Computed values

We ran optB88-vdW//rev-vdW-DF2 on Ru(Me-amd)(CO) adsorbed on Al-terminated RuAl(100) (Me-amd: N,N'-dimethylacetamidinate) (remark: the same calculation in rev-vdW-DF2 missed its lab check) and found that its E_form (ref. Ru(s), CH4(g), NH3(g), H2O(g), H2(g)) is 3.67 eV.
We ran optB88-vdW//rev-vdW-DF2 on the CF2C(O)CC(CF3)O adsorbate on Ir(211) (remark: the same calculation in rev-vdW-DF2 missed its lab check) and found that its formation energy w.r.t. H2O(g) + CH4(g) + HF(g) + H2(g) is 7.94 eV.